Calculated properties

crystal  symmetry  system  functional  remark  result
Na2LiRhCl6  R3  +1.6% uniaxial strain along [0001], other dimensions held  PBEsol  -  energy relative to the unstrained cell 0.392 meV/atom; uniaxial stress, positive in tension 0.329 GPa
MgZn5S3Se3  P3m1  +1.2% biaxial strain in the (0001) plane  PBEsol  -  energy relative to the unstrained cell 2.447 meV/atom; mean in-plane stress, positive in tension 1.508 GPa
Pd<sub>2</sub>In<sub>3</sub>  P-3m1, no. 164  under uniaxial strain of -2% in the [11-20] direction  r2SCAN  doubtful  energy relative to the unstrained cell 2.372 meV/atom
zinc-blende AlAs  F-43m  -1.5% uniaxial strain along [110]  CHGNet 0.3.0 (machine-learned potential)  -  energy relative to the unstrained cell 0.361 meV/atom; uniaxial stress, positive in tension -0.157 GPa